HSE06 gives substitutional Mg on the Hf site complexed with an interstitial Cu atom (Mg_{Hf}–Cu_{i}) in monoclinic hafnium(IV) oxide (space group P21/c) (charge +2, spin 1/2, about C1 symmetry, nucleus: Mg with 7 O at 2.02 to 2.44 Å and 1 Cu at 2.49 Å, part of the defect, 2.15 Å from the atom with the most spin) a quadrupole coupling eQVzz/h of ²⁵Mg of 5.92 MHz, a field-gradient asymmetry η of 0.59, a net spin on the atom (in its Voronoi cell) of -0.003 electrons, a net s spin on the atom (in its PAW sphere) of -0.001 electrons and a net p spin on the atom (in its PAW sphere) of -0.001 electrons. r2SCAN+rVV10 predicts that a rearranged form of α-cristobalite SiO2(101) with NH2, after adsorbing 4.9 HF per nm² (1.63 nm² cell) (remark: the surface is metastable, as it has a lower form) has a number of broken back bonds in the cell of 0.